DFT results

Compound & Space group & System & Method & Remark & ω$_{max}$(Γ) [1/cm] \\
\hline
AgNaSe$_{4}$Y$_{2}$ & P2/m & under 3 GPa pressure & r²SCAN & without LO-TO splitting & 229 \\
LiSe$_{2}$Zr & P-3m1 & -1.5% uniaxial strain parallel to [0001] & HSE06 & without LO-TO splitting & 341 \\
Ge$_{3}$Se$_{2}$Sn$_{3}$Te$_{4}$ & C2/m & - & r²SCAN & without LO-TO splitting & 164 \\
Ti2Ru3P2 & R3m & - & PBEsol & without LO-TO splitting & 329 \\
ordered GaP$_{0.8}$As$_{0.2}$ & I-4 & - & GFN1-xTB (tight binding) & without LO-TO splitting & 339 \\
Ni$_{5}$Zr & Cmmm & uniaxial strain ∥ [010]: +1.6%, transverse dimensions constant & r²SCAN & without LO-TO splitting & 253 \\
N$_{2}$Y$_{2}$Zr & R-3m & - & r2SCAN+D3(BJ) & without LO-TO splitting & 471 \\
Co$_{2}$FeGa$_{3}$ & P4/mmm & - & PBEsol & without LO-TO splitting & 282 \\
Ag$_{2}$GeMgS$_{4}$ & I-4 & - & PET-OMAD-S (machine-learned potential) & without LO-TO splitting & 364 \\
Au$_{2}$CaSn$_{2}$ & P2$_{1}$/m & - & PET-OMat-S (machine-learned potential) & without LO-TO splitting & 163 \\
CrIr$_{3}$ & Pm-3m & +0.75% isotropic strain within the (110) plane & r²SCAN & without LO-TO splitting & 200 \\
CsLaO$_{8}$S$_{2}$ & P-3m1 & - & r2SCAN+D3(BJ)-ATM & without LO-TO splitting & 1284 \\
Al$_{4}$As$_{2}$PSb & P-4m2 & - & PET-OMat-S (machine-learned potential) & without LO-TO splitting & 406 \\
Fe$_{2}$NiPd$_{3}$ & C2/m & - & EAM (force field) & without LO-TO splitting & 247 \\
ScNaTe2 & R3m & - & PET-OMAD-S+D3(BJ) (machine-learned potential) & without LO-TO splitting & 262 \\
Cr6S & P-31m & - & PET-MAD-S 1.6 (machine-learned potential) & without LO-TO splitting & 548 \\
CdH$_{5}$Rb$_{3}$ & I4/mcm & - & r²SCAN & without LO-TO splitting & 1432 \\
ordered AlP$_{0.6}$As$_{0.4}$ & I-4m2 & - & PBEsol & without LO-TO splitting & 458 \\
HgLiNbPt & F-43m & - & LDA & without LO-TO splitting & 403 \\
ordered Mg$_{0.5}$Hg$_{0.5}$S & P3m1 & uniaxial strain ∥ [1-100]: +2.25%, transverse dimensions constant & HSE06 & without LO-TO splitting & 350 \\
BaBrKSe & P4/mmm & - & r²SCAN & without LO-TO splitting & 128 \\
AcBrS & P4/nmm & - & vdW-DF2 & without LO-TO splitting & 238 \\
CdCu$_{2}$I$_{4}$ & I-42m & - & HSE06 & without LO-TO splitting & 141 \\
AlCu$_{2}$GaO$_{4}$ & P-3m1 & - & PET-OMAD-S (machine-learned potential) & without LO-TO splitting & 769 \\